rev-vdW-DF2 predicts that CHC(ads) on tetragonal WSi2(112), Si termination (surface cell area 1.24 nm²) (remark: the surface itself rearranges) has a WF at 6.4 per nm² of 3.94 eV, a mean atoms-in-molecules (Bader) net charge per adsorbate at 6.4 per square nanometre of -2.23 e, a WF at 8.0 per nm² of 4.14 eV, a mean atoms-in-molecules (Bader) net charge per adsorbate at 8.0 per square nanometre of -1.85 e, a WF at 8.8 per nm² of 3.90 eV and a mean atoms-in-molecules (Bader) net charge per adsorbate at 8.8 per square nanometre of -1.87 e.
BEEF-vdW on rescaled rev-vdW-DF2 geometries predicts that substitutional B at a site 4.5 Å below the Ti(0001) surface (remark: the same calculation in rev-vdW-DF2 missed its lab check on pure metals; magnetic, but relaxed without spin) has a substitution energy of B for Ti (B referenced to gas-phase BH3 minus 3/2 H2, Ti to solid Ti) of -0.34 eV.
r2SCAN+rVV10 gives a Si dangling bond (backed by three Si, a model of the Pb1 centre) near the interface of Si(001)/Si4O5N2 interface (1.0 Å into the Si from interface 2, total charge 0, reaction: Si-H + H2O → Si-OH + H2) (remark: one path at one site in one model; the bonds that change differ from those named; not checked against measurements) an initial-state energy relative to the isolated neutral passivated site and gas-phase H2O of -0.51 eV and an energy of the transition state with respect to a lone neutral passivated site and a free H2O molecule of 1.59 eV.
LAK on r2SCAN geometries gives an O vacancy holding one H (charge 0; with one electron trapped on metals) in a-InGaZnO (In:Ga:Zn = 1:1:4) (remark: not checked against measurements; a learned potential made the glass; such forms are almost never the stable ones; some sites may ionize in a larger cell) a σ of the entire EPR pattern (In, Ga and H hfs), avg. of 4 sites of 100.0 mT, an rms width of the whole ESR spectrum from In, Ga and H hyperfine splittings (smallest of 4 sites) of 5.4 mT, a square root of the second central moment of the full In, Ga and H EPR hyperfine pattern, maximum over 4 sites of 264.7 mT and a spread in overall ESR rms width from combined In, Ga and H hfs (1σ over 4 sites) of 114.1 mT.
ωB97M-V//ωB97X-D3(BJ) predicts that the gas-phase reaction AlH2(OSiH3)⁻ → AlH2 + SiH3O⁻ (remark: not checked against measurements) has a 0 K dissociation energy of 2.91 eV.
scalar-relativistic Hartree-Fock gives an isolated system of one neutral fluorine atom and one neutral copper atom (lowest-lying state found, central collision (b = 0), energy in the centre-of-mass frame) (remark: not checked against measurements) an apsis of the collision at 1 eV of 1.371 Å, an apsis of the collision at 3 eV of 1.312 Å, an apsis of the collision at 10 eV of 1.187 Å, an apsis of the collision at 30 eV of 1.016 Å, an apsis of the collision at 100 eV of 0.787 Å and an apsis of the collision at 300 eV of 0.580 Å.
DFT-r2SCAN gives monoclinic (P21/c) HfO2 with Er on 6.25% of the cation sites and compensating vacancies on 1.56% of the O sites (clamped to the polar phase's (111) plane at +2% biaxial strain, in its own lowest orientation, one quasi-random Hf30Er2O63 cell) (remark: not checked against measurements; 4f levels left out) a theoretical band gap E_g (counting any defect levels) of 4.3 eV.
ωB97X-D3(BJ) gives gaseous P(O)H2⁺ (singlet, cation of: dihydridooxophosphorus) a R_P–O of 1.438 Å, a center–ligand internuclear distance R(P–H) of 1.409 Å, a H-P-H bond angle of 116 ° and a θ(H–P–O) of 122 °.
r2SCAN-D4//PBE0-D3(BJ) predicts that the gas-phase reaction Ge(OiPr)4 + HF → GeF(OiPr)3 + iPrOH (remark: not checked against measurements) has a ΔH_298K for the reaction of -23.6 kJ mol⁻¹.
r2SCAN+rVV10 predicts that the W adatom on the Se side of free-standing monolayer Janus 2H-WSSe (remark: the same atoms are lower as another defect; such values missed their lab check) has a (0/+) level relative to the valence band maximum of 0.31 eV, a donor ionization energy (0/+) of 1.54 eV, a (+1/0) charge transition level relative to the vacuum level of -5.36 eV, an acceptor ionization energy (-/0) of 2.08 eV, a (-/0) level's depth below the conduction band minimum of -0.23 eV and a (0/-1) charge transition level relative to the vacuum level of -3.58 eV.
DD-RSH-CAM predicts that silicon in an interstitial position in α-AlF3 (space group R-3c, #167) (remark: a lower state may be missing; the host's gap may be too wide; this method missed its lab check) has a (0/2+) level relative to the valence band maximum of 9.45 eV, a (0/2+) level's depth below the conduction band minimum of 6.06 eV, an acceptor ionization energy (-/0) of 12.01 eV, a (-/0) level's depth below the conduction band minimum of 3.51 eV, a (2-/-) level relative to the valence band maximum of 13.26 eV and a (2-/-) level's depth below the conduction band minimum of 2.26 eV.
a collision-limit estimate on ωB97M-V//PBE0-D3(BJ) predicts that the gas-phase reaction As(OH) → As + OH (remark: not checked against measurements) has an upper limit of log10 k∞ (k∞ in s⁻¹) at 200 °C of -19.5, an upper limit of log10 k∞ (k∞ in s⁻¹) at 300 °C of -13.4 and an upper limit of log10 k∞ (k∞ in s⁻¹) at 400 °C of -9.2.